DFT results

r²SCAN predicts that cleavage fracture along a (100) sheet of B_i defects in copper (Fm-3m) (B coverage 3.92 atoms nm⁻² or 1 per 4 primitive 1×1 cells of the plane, no net cell charge, cut through a 1.79 Å interlayer gap, B embedded in the bulk before separation) (remark: estimated from the stress that remains) has an expansion perpendicular to the sheet of 0.30 Å.